- otherwise clean germanium (001)-(2×1) surface, reaction Al(CH3)2* → AlCH3* + CH3* (decomposition of an adsorbed fragment; the group's CH3 moves to a surface Ge atom that is three or more bonds from its site, and its Al atom bonds to a surface Ge atom that is two bonds from its site) at the two atoms of one dimer (Ge-Al(CH3)2 and Ge-CH3), 2.56 nm² cell: r2SCAN+rVV10 (remark: a state with two lone dangling bonds may have a lower, spin-polarized form) zero-point correction to the reaction energy 0.04 eV
- clean anatase TiO2 (001) slab, etch step Cl2(g) → Cl (on 1 O and 1 Ti) + Cl (on 1 Ti), with the surface's Ti-O parted (Cl2 breaking its Cl-Cl bond), 1.28 nm² cell: r2SCAN+rVV10 (remark: the surface is metastable, as it has a lower form) zero-point correction to the reaction energy (from the separated reactants to the product) 0.04 eV
- α-cristobalite SiO2(101) with 4.9 single silanols per nm², reaction O-H* + VCp2 → O-V(C5H5)* + CpH (first ligand exchange), 1.63 nm² cell: r2SCAN+rVV10 (remark: a second program differs on some of this step's energies) zero-point correction to the reaction energy (from the separated reactants to the separated products) -0.05 eV
- Si0.5Ge0.5(100)-(2×1):H (one H per dimer atom), etch step (*Si)Ge(OH)3 + H2O(g) + H2O(g) → *SiH + Ge(OH)4(g) + H2O(g) (H2O breaking the last Ge-Si back bond, with a second H2O as the proton's relay; once the site has reacted with 2 H2O), at the Ge that starts bonded to O at 1.78, O at 1.79, O at 1.80 and Si at 2.39 Å, whose 2.39 Å bond breaks, 1.22 nm² cell: r2SCAN+rVV10 (remark: may include the relief of strain in an etched pit; one random arrangement of the alloy) zero-point correction to the reaction energy (from the separated reactants to the separated products) -0.02 eV
- bare W(110) surface, reaction Cl* + SiH3* → SiH3Cl (ligand's removal by a reducing agent's fragment; following SiH3Cl → SiH3* + Cl*; the grafted Si is bonded to three W of the surface), 1.13 nm² cell: r2SCAN+rVV10 zero-point correction to the reaction energy (to the separated products) 0.03 eV
- amorphous Si3N4 surface with 4.3 F/nm² and 4.3 NH/nm², etch step (*N)2(*NH)SiF + HF(g) → (*N)2SiF2···*NH2 (HF adding across the Si-N back bond (to *NH)), at the Si that starts bonded to F at 1.59, N at 1.69, N at 1.80 and N at 1.84 Å, 1.16 nm² cell: r2SCAN+rVV10 (remark: its edge-sharing tetrahedra may be unusually reactive; one patch of a glass that a learned potential made; one site of one small amorphous model; other bonds change too; the surface is metastable, as it has a lower form) zero-point correction to the reaction energy (from the separated reactants to the product) 0.15 eV
- Si(100)-(2×1), with one H on each dimer atom, etch step F2(g) → F (on a further Si and a further Si) + F (on the site's neighbour Si), with the surface's Si-Si parted (the first reaction of F2 near the Si-Si dimer bond of (*Si)2(*SiH)SiH; biaxially strained by -2%), 1.14 nm² cell: r2SCAN+rVV10 zero-point correction to the reaction energy (from the separated reactants to the product) 0.05 eV
- H-terminated InN(000-1) apart from the reaction site, reaction CH3* + H* → CH4(g) (recombinative desorption) at two neighbouring top atoms (N-CH3 and N-H), H on three top atoms in four, 1.30 nm² cell: r2SCAN+rVV10 zero-point correction to the reaction energy (to the separated products) -0.16 eV
- α-AlF3(01-12), five-coordinated site, ligand transfer F* + HCl → Cl* + HF, which hands Cl to a top Al atom (originally bonded to 5 F), 1.92 nm² cell: r2SCAN+rVV10 (remark: the ligand ends on another atom) zero-point correction to the reaction energy (from the separated reactants to the separated products) 0.04 eV
- hydroxylated wurtzite ZnO(0001), with 5.6 bridging OH per nm², etch step *Zn + *OH + HF(g) + H2O(g) → *Zn-F + H2O(g) + H2O(g) (HF turning OH into H2O, with H2O as the proton's relay), 1.08 nm² cell: r2SCAN+rVV10 (remark: other bonds change too; the polar slab has an unscreened field) zero-point correction to the reaction energy (from the separated reactants to the separated products) 0.04 eV